Simulation summary

Nb4V12BeSiB8(102) [P4/mcc, #124]; DFT (r2SCAN); work function 4.12 eV
SnGe(210) [Pnnm, #58]; DFT (r2SCAN); work function 4.58 eV
MgAgBi(210) [Pnma, #62]; r2SCAN+rVV10; work function 4.27 eV
Mn2PdPt(131) [Cmmm, #65]; DFT (r2SCAN); work function 4.36 eV
ZrMnPd6 [P4/mmm], (113) surface; DFT (r2SCAN); work function 4.50 eV
Ni5Pd2Cu(104) [P4/mmm, #123]; DFT-PBEsol; work function 5.16 eV
MnIr3Ga2 [P-3m1], (10-13) surface; DFT (r2SCAN); work function 4.85 eV
La5As4H(001) [I4/m, #87]; DFT (r2SCAN); work function 2.80 eV
Nb2Mn3Al(11-22) [P63/mmc, #194]; DFT (r2SCAN); work function 4.07 eV
LaThCo4B4(101) [F222, #22], ISPIN = 1; DFT (r2SCAN); work function 3.46 eV
Mg3Co2(100) [P4132, #213]; DFT (r2SCAN); work function 3.65 eV
Ti4Mn2InSn(112) [P-4m2, #115]; DFT (r2SCAN); work function 4.41 eV
A15 Nb3Ga(310); DFT (r2SCAN); work function 4.02 eV
BaCdInBi2(10-14) [R-3m, #166]; r2SCAN+rVV10; work function 3.50 eV
Li2CdSnGe(010) [Imma, #74]; DFT (r2SCAN); work function 3.58 eV
Nb2Fe(101) [I4/mmm, #139]; DFT-PBEsol; work function 3.26 eV
Nb5As4 [I4/m], (110) surface; DFT-PBEsol; work function 4.12 eV
V2GeAs(10-1) [P21/m, #11]; DFT (r2SCAN); work function 4.67 eV
Nb3Al(111) [P42/n, #86]; DFT (r2SCAN); work function 4.01 eV
SmMoRuSi2 [I-4m2], (001) surface; DFT-PBEsol; work function 2.82 eV
Y2NiIr [P21/m], (100) surface, no spin; DFT (r2SCAN); work function 2.79 eV
Ru2P [Fm-3m], (331) surface; DFT (r2SCAN); work function 4.64 eV
WFeB [Pnma], (102) surface; DFT (r2SCAN); work function 4.90 eV
CoPd3As2(10-11) [P-62m, #189], ISPIN = 1; DFT (r2SCAN); work function 4.81 eV
Fe13Si2(-111) [P-1, #2]; DFT (r2SCAN); work function 4.16 eV
V9GaSn2(0001) [P-3c1, #165]; DFT (r2SCAN); work function 3.98 eV
Rh3PtAl4 [P4/mmm], (113) surface; DFT (r2SCAN); work function 4.59 eV
TaMn3Pd12(114) [P4/mmm, #123]; DFT (r2SCAN); work function 4.76 eV
Hf2Ni9Sn [P4/mmm], (113) surface, no spin; DFT-PBEsol; work function 4.73 eV
Sr2Th4H13(031) [Pmmm, #47]; DFT (r2SCAN); work function 2.53 eV
Y2Mn3Ge [R-3m], (10-11) surface; DFT (r2SCAN); work function 3.01 eV
MnIr4Ga [P-3m1], (01-12) surface; DFT (r2SCAN); work function 4.98 eV